Simulation summary

compound & space group & system & theory & result \\
\hline
YFe4Ge2 & - & (100) slab, t ≈ 7 Å, outermost Ge atoms replaced with Sn & HSE06 hybrid DFT & density of states within about 0.2 eV of the Fermi level 0.443 states/eV per atom; spin polarisation near the Fermi level -2.66 %; largest spin moment on one atom 3.018 μB \\
D019 MoIr3 & - & lutetium dopant on a molybdenum site, site fraction 1/6 & r2SCAN meta-GGA & lattice constant a 5.527 Å; lattice constant c 4.419 Å; mean distance from the doped site to its 12 nearest neighbours 2.799 Å; change in volume per atom 1.599 % \\
monoclinic In3Au2P5 & C2/m & - & DFT (PBEsol) & volume 18.9 Å³/atom \\
PtAg3 & - & (010) film, about 8 Å thick ({110} on the underlying cubic axes), with Cu for the outermost Ag & HSE06 hybrid DFT & calculated band gap 0.00 eV \\